Calculated properties

crystal; space group; functional; result
olivine lithium manganese arsenate; -; r2SCAN+U; "electron effective mass along c 0.46 m0; electron m* (∥ a) 0.48 m0; m_e* along b 0.49 m0"
C4H6Ag2F6O7S2; P-1; r2SCAN+rVV10; "effective electron mass at 6° to the a* axis 0.80 m0; electron effective mass m_e* (3° off the b-axis) 1.1 m0"
GeTa3(PO4)6; R3; r²SCAN; "in-plane (ab) electron effective mass 3.4 m0; electron effective mass along c 3.2 m0"
rubidium pentahydrogen bis(phosphate) (RbH5P2O8); C2/c; r²SCAN; "m_e* at 6° from [101] 0.55 m0; conduction-band effective mass normal to that direction 0.51 m0"
Ag5VS4Cl2; Amm2; r²SCAN; "m_e* along b 0.26 m0; electron effective mass along c 0.89 m0; electron m* (∥ a) 2.5 m0"
CsMnSn3O8; P1; r2SCAN+U; "effective electron mass at 17° to the a* axis 0.34 m0; m_e* at 13° from [11−1] 0.37 m0; m_e* at 8° from [111] 0.50 m0"
MgZr(BO3)2; R-3; r²SCAN; "in-plane (ab) electron effective mass 2.2 m0; electron effective mass along c 12 m0"
Sr2Ni3F10; C2/m; r2SCAN+U; "electron effective mass at 10° from the normal to the ab plane 24 m0; m_e* along b 27 m0"
NaNiRhCl6; P-31c; r2SCAN+U; "in-plane (ab) electron effective mass 12 m0; electron effective mass along c 16 m0"
Sm2UO6; Immm; r²SCAN; "electron m* (∥ a) 1.4 m0; m_e* along b 31 m0"
LiTi2N3; Immm; r²SCAN; "electron m* (∥ a) 0.24 m0; electron effective mass along c 0.52 m0; m_e* along b 1.6 m0"
Rb2MgMnH6; P-3m1; r²SCAN; "in-plane (ab) electron effective mass 3.8 m0; electron effective mass along c 2.0 m0"